According to GGA-PBEsol, the (0 0 1) face of Rh₂ZnIn₅ [P4₂/m, No. 84] (3.6 Å thick) has an electronic DOS in a window of about ±0.2 eV centered on the Fermi energy of 0.715 states/eV per atom.
According to HSE, CaRuCoAs2 [I-4m2] has an electronic DOS in a window of about ±0.2 eV centered on the Fermi energy of 0.280 states/eV per atom.
At the HSE12 level, the (1 0 1) face of Ba₂RhPdGa [P4/nmm, No. 129] (8.5 Å thick) shows an electronic DOS in a window of about ±0.2 eV centered on the Fermi energy of 0.401 states/eV per atom.
According to DFT-LDA, a (101̄1)-cut slab of PtAg₂ (parent-cubic {511} orientation, thickness of about 11 Å, with replacement of the outermost silver by palladium) has an electronic DOS in a window of about ±0.2 eV centered on the Fermi energy of 0.555 states/eV per atom.
According to r²SCAN, the (101̄0) face of Sc₄PdCu₂Ga [R3̄m, No. 166] (4.0 Å thick) has an electronic DOS in a window of about ±0.2 eV centered on the Fermi energy of 1.018 states/eV per atom.
At the r2SCAN+SOC level, the (0001) face of Cs₂TaBr₆ [P3̄m1, No. 164] (18.8 Å thick) shows an electronic DOS in a window of about ±0.2 eV centered on the Fermi energy of 0.980 states/eV per atom.
At the HSE03+SOC level, the (1 0 0) face of Pd₂AuGa₂ [P4/mbm, No. 127] (10.7 Å thick) (remark: doubtful) shows an electronic DOS in a window of about ±0.2 eV centered on the Fermi energy of 0.397 states/eV per atom.
According to r²SCAN, the (11-20) surface of TiNbNi2Zn2 [P-3m1] (8.5 Å film) has an electronic DOS in a window of about ±0.2 eV centered on the Fermi energy of 0.871 states/eV per atom.
According to r2SCAN+SOC, the (0001) face of TaW₂Mo₂ [R3̄m, No. 166] (4.6 Å thick) has an electronic DOS in a window of about ±0.2 eV centered on the Fermi energy of 1.083 states/eV per atom.
According to TM, a (100)-cut slab of SrIn₂Bi (around 10 Å in thickness, indices relative to the ordered structure's axes, outermost In exchanged for Ga) has an electronic DOS in a window of about ±0.2 eV centered on the Fermi energy of 0.366 states/eV per atom.
At the GGA-PBEsol level, the (112̄0) face of Sc₂SiS [R3̄m, No. 166] (9.2 Å thick) shows an electronic DOS in a window of about ±0.2 eV centered on the Fermi energy of 0.650 states/eV per atom.
At the HISS+SOC level, a (010) film of TaWMo2 (about 9 Å thick (on the ordered crystal's own axes), with Nb for the outermost Mo) shows an electronic DOS in a window of about ±0.2 eV centered on the Fermi energy of 0.552 states/eV per atom.